First-principles data

A Ge-on-Al substitution in AlGa7As8 in F-43m, #216 (ordered alloy) was studied in DD-RSH-CAM, where its nearest-neighbor Ge-As distance (charge state 0) equals 2.48 Å and its displacement of Ge from the lattice site in charge state 0 equals 0.06 Å.